r²SCAN+rVV10 predicts that the band of the bend of CH bonded to two C and Hf (the 5th highest in wavenumber of 6 such; 4 modes per cell) at the reacting site before the step O-Hf(C5H5)2Cl* + H2O → O-Hf(C5H5)2(OH)* + HCl (earlier: HfCp2Cl2 binds at O-H and loses Cl as HCl) on α-cristobalite SiO2(101) with a single-silanol density of 4.9 nm⁻² (1.6 nm² surface cell) (remark: such values missed their lab check in r2SCAN+rVV10) has a harmonic wavenumber of the band's lowest mode of 919 cm-1, a harmonic wavenumber of the band's highest mode of 960 cm-1, a harmonic wavenumber (as seen by a field normal to the surface) of 922 cm-1 and a harmonic wavenumber (as seen by a field parallel to the surface) of 927 cm-1.

r²SCAN+rVV10 gives the band of the bend of OH bonded to Si (mixed with the motion of the slab's own bonds; Si-O stretch of OH bonded to Si; 8 modes per cell) at the reacting site before the step O-H* + HfCl4 → O-HfCl3* + HCl on (111) face of silicon with one OH grafted onto each outermost silicon atom (1.2 nm² surface cell) (remark: an idealized termination) a harmonic wavenumber of the band's lowest mode of 907 cm-1 and a harmonic wavenumber of the band's highest mode of 938 cm-1.